Calculated properties

Mn at the Σ9 (114)[1-10] symmetric tilt grain boundary in fcc Cu, substituting for Cu, 0.92 solute atoms per nm²
functional: r²SCAN
remark: a lower structure may exist
d_min(Mn-Cu): 2.57 angstrom
dilation normal to the GB plane relative to the clean GB: 0.04 angstrom